Sr4N2BrI [No. 166], nitrogen-site phosphorus, 1 out of 8 | r2SCAN | energy of substitution -0.56 eV
Cs2GeSe4 [C2/m], Ba substituting for Cs (site 2 of 2), 1 in 12 | PBEsol | energy of substitution -0.79 eV
cubic hafnium pyrovanadate [No. 205], hafnium-site lanthanum, 1 out of 4 | r2SCAN (remark: doubtful) | energy of substitution 3.13 eV
Zn2HgS3 [No. 4], mercury-site bismuth, 1 out of 4 | r2SCAN | energy of substitution 1.22 eV
Sn2InNi3 [No. 191], indium-site lead, 1 out of 6 | r²SCAN+SOC | energy of substitution 0.83 eV
NiB4 [No. 166], boron-site nitrogen (7-fold site), 1 out of 52 | HSE06 | energy of substitution 1.64 eV
Zn5Cd3O8 [No. 156], zinc-site aluminum (site 5 of 5), 1 out of 15 | PBEsol | energy of substitution -3.45 eV
CuAg2AsO4 [No. 1], oxygen-site chlorine (site 3 of 4), 1 out of 16 | MACE-MPA-0 (machine-learned potential) | energy of substitution 0.98 eV
Sc4Ba3O9 [No. 166], scandium-site titanium (site 2 of 2), 1 out of 12 | PBEsol | energy of substitution 1.61 eV
CsRb4I5 [R-3m], Sr substituting for Rb (site 2 of 2), 1 in 12 | PBEsol (remark: doubtful) | energy of substitution 1.05 eV
BaCaMnTe3 [Cmcm], As substituting for Te (6-fold site), 1 in 18 | SevenNet-0 (machine-learned potential) (remark: not the ground state) | energy of substitution 0.92 eV
Al5W [No. 182], aluminum-site niobium (site 3 of 3), 1 out of 30 | PET-OMat-S (machine-learned potential) | energy of substitution 0.44 eV
Cr2WV [No. 123], tungsten-site niobium, 1 out of 8 | optB86b-vdW (remark: doubtful: it includes the strain energy of another functional's geometry) | energy of substitution 0.31 eV
Ni4CaO8 [No. 166], nickel-site antimony (site 2 of 2), 1 out of 8 | LDA (remark: doubtful: it includes the strain energy of another functional's geometry) | energy of substitution -1.32 eV
MnCuTlSe2 [No. 119], manganese-site aluminum, 1 out of 5 | PET-OMat-S (machine-learned potential) (remark: not the ground state) | energy of substitution -0.53 eV
trirutile-type Bi2MgO6, bismuth-site tungsten, 1 out of 8 | SOGGA11 | energy of substitution -5.09 eV